Simulation summary

r2SCAN run on monoclinic Ca2Mg2SiGe [Cm, monoclinic] finished: formation energy per atom = -0.6 eV/atom
LDA run on Hf3Fe [P4/mmm] (remark: doubtful: it includes the strain energy of another functional's geometry) finished: formation energy per atom = -0.1 eV/atom
PET-OMat-S (machine-learned potential) run on tetragonal Ni5PtAl2 [I4/mmm, tetragonal] finished: formation energy per atom = -0.5 eV/atom
r2SCAN-L run on Lu5Ru4In [P4/mmm] finished: formation energy per atom = -0.5 eV/atom
TM run on Fe3CoPt2Ni2 [Pmmm] (remark: doubtful: it includes the strain energy of another functional's geometry) finished: formation energy per atom = -0.2 eV/atom
MACE-MPA-0 (machine-learned potential) run on rhombohedral Mg2ScPd9 [R-3m, rhombohedral] finished: formation energy per atom = -0.4 eV/atom
PBEsol run on orthorhombic CaCuBi [Pnma, orthorhombic] finished: formation energy per atom = -0.5 eV/atom
MACE-MPA-0 (machine-learned potential) run on CuInSnTe4 [Imma] finished: formation energy per atom = -0.2 eV/atom